First-principles data

clean (111) facet of Pt, reaction HfCp2Cl2 → Hf(C5H5)2Cl* + Cl* (HfCp2Cl2 = dichlorobis(cyclopentadienyl)hafnium), 1.07 nm² periodic slab model
functional: r2SCAN+rVV10
remark: its electronic state is in doubt; the saddle covers only part of the step; the saddle may be that of another motion
d_TS(Hf–Cl) of the bond cleaved in the reaction: 4.12 Å
lower bound on the imaginary frequency along the reaction coordinate at the transition state: 60 cm⁻¹